Simulation summary

1. Ba11P10 [Immm]: r2SCAN+rVV10 formation energy per atom -1.25 eV/atom
2. tetragonal RuCuZn [P4/nmm, #129]: r²SCAN formation energy per atom -0.07 eV/atom
3. CsAgInF6 [Imma]: r²SCAN formation energy per atom -2.38 eV/atom
4. triclinic C<sub>14</sub>H<sub>15</sub>ClN<sub>2</sub>O<sub>2</sub>S [P-1, #2]: r2SCAN+rVV10 formation energy per atom -0.18 eV/atom
5. tetragonal Ti<sub>4</sub>CrAl<sub>3</sub> [P4/mmm, #123]: r²SCAN formation energy per atom -0.29 eV/atom
6. Sc4RhZn2Al [R-3m]: r²SCAN formation energy per atom -0.59 eV/atom
7. trigonal RhCu<sub>2</sub>Al<sub>3</sub> [P-3m1, #164]: r²SCAN formation energy per atom -0.56 eV/atom
8. KNpH2Cl8 [P-1]: r2SCAN+rVV10 formation energy per atom -1.54 eV/atom
9. tetragonal Y<sub>2</sub>CoGa<sub>10</sub> [I4/mmm, #139]: r²SCAN formation energy per atom -0.40 eV/atom
10. MoMnIrGe [F-43m]: r²SCAN formation energy per atom -0.24 eV/atom
11. Hf4MoAu3 [P4/mmm]: r²SCAN formation energy per atom -0.40 eV/atom
12. tetragonal Sc<sub>2</sub>MoFe<sub>5</sub>B<sub>2</sub> [P4/mbm, #127]: r²SCAN formation energy per atom -0.13 eV/atom